When the first transition state in the aqueous cleavage of the Sc-N bond of Sc(OH)2(H2O)-NHSc(OH)2(H2O) (a cluster model of ScN) by F⁻ (3 further explicit waters, etchant at 1 mol/L, a path on which the metal first binds the new group; at this point: Sc-F forms) is calculated with ωB97M-V/SMD//B3LYP-D4, the Wiberg bond order between the central Sc and the leaving N is 0.49, the intrinsic atomic orbital (IAO) charge on the Sc center is 1.40 e, the net atomic charge of the leaving N from IAO population analysis is -1.03 e and the Wiberg bond index of the forming Sc–F bond is 0.07.
We ran ωB97M-V/SMD//B3LYP-D4 on the first transition state for Sc–N bond cleavage in Sc(OH)2(H2O)-NHSc(OH)2(H2O) (ScN cluster model) by HCl in water (3 further explicit waters, etchant at 1 mol/L, its parts already together, a path on which the metal first binds the new group; at this point: Sc-Cl forms) and found that its Wiberg bond order between the central Sc and the leaving N is 0.48, its intrinsic atomic orbital (IAO) charge on the Sc center is 1.40 e, its net atomic charge of the leaving N from IAO population analysis is -1.01 e and its Wiberg bond index of the forming Sc–Cl bond is 0.14.
We ran ωB97M-V/SMD//B3LYP-D4 on TS2 for cleavage of the Sc–N bond of the ScN model cluster Sc(OH)2(H2O)-NHSc(OH)2(H2O) by HF in water (3 further explicit waters, etchant at 1 mol/L, a path on which the metal first binds the new group; at this point: Sc-N breaks and H transfer) and found that its Wiberg bond order between the central Sc and the leaving N is 0.12, its intrinsic atomic orbital (IAO) charge on the Sc center is 1.42 e and its net atomic charge of the leaving N from IAO population analysis is -1.03 e.
When the intermediate state in Sc-N bond cleavage by HCl(aq) in ScN modeled as the cluster Sc(OH)2(H2O)-NHSc(OH)2(H2O) (3 further explicit waters, etchant at 1 mol/L, its parts already together, a path on which the metal first binds the new group; at this point: with the bond whole and a new group other than water on the metal) is calculated with ωB97M-V/SMD//B3LYP-D4, the Wiberg bond order between the central Sc and the leaving N is 0.50, the intrinsic atomic orbital (IAO) charge on the Sc center is 1.27 e, the net atomic charge of the leaving N from IAO population analysis is -1.01 e and the Sc-Cl WBO (newly formed bond) is 0.71.
We ran ωB97M-V/SMD//B3LYP-D4 on Sc(OH)2(H2O)-NHSc(OH)2(H2O)(aq) (before any attack on the bond shown by the dash, its lowest tautomer has a proton moved) and found that its Wiberg bond order between the central Sc and the leaving N is 0.46, its intrinsic atomic orbital (IAO) charge on the Sc center is 1.43 e, its net atomic charge of the leaving N from IAO population analysis is -1.04 e, its highest occupied molecular orbital (HOMO) energy is -10.562 eV and its LUMO energy (may be a diffuse state) is 0.489 eV.
We ran ωB97M-V/SMD//B3LYP-D4 on TS2 for cleavage of the Sc–N bond of the ScN model cluster Sc(OH)2(H2O)-NHSc(OH)2(H2O) by HCl in water (3 further explicit waters, etchant at 1 mol/L, its parts already together, a path on which the metal first binds the new group; at this point: Sc-N breaks and H transfer) and found that its Wiberg bond order between the central Sc and the leaving N is 0.12, its intrinsic atomic orbital (IAO) charge on the Sc center is 1.27 e and its net atomic charge of the leaving N from IAO population analysis is -1.02 e.
When the first transition state (TS1) for aqueous Sc-N scission in the ScN model cluster Sc(OH)2(H2O)-NHSc(OH)2(H2O) by HF in the presence of H3O⁺ (3 further explicit waters, etchant at 1 mol/L, its parts already together, a path on which the metal first binds the new group; at this point: Sc-F forms) is calculated with ωB97M-V/SMD//B3LYP-D4, the Wiberg bond order between the central Sc and the leaving N is 0.47, the intrinsic atomic orbital (IAO) charge on the Sc center is 1.44 e, the net atomic charge of the leaving N from IAO population analysis is -1.01 e and the Wiberg bond index of the forming Sc–F bond is 0.08.